DFT results

cubic ordered Mg0.25Hg0.75Se (space group #215) by DFT-HSE06 => calculated E_gap 0.76 eV
CaMgSn2S4 (space group R-3m) by r2SCAN+rVV10 => calculated E_gap 1.21 eV
β′-diarsenic tritelluride by r2SCAN+D4 => calculated E_gap 0.47 eV; vs measured: As2Te3 (C2/m): band gap = 1.0 eV (298 K)
rhombohedral Bi6TeO12 (space group #148) by DFT-HSE06 => calculated E_gap 3.53 eV
SrMg2As2 (space group P-3m1) by DFT-HSE06 => calculated E_gap 1.95 eV
orthorhombic zinc metatitanate (space group #74) by r2SCAN+U => calculated E_gap 2.84 eV; vs measured: ZnTiO3 (R-3): band gap = 3.06 eV
orthorhombic Ca4Ti3O10 (space group #26) by DFT-HSE06 => calculated E_gap 4.03 eV
orthorhombic PtSnTe (space group #29) by DFT-HSE06 => calculated E_gap 0.17 eV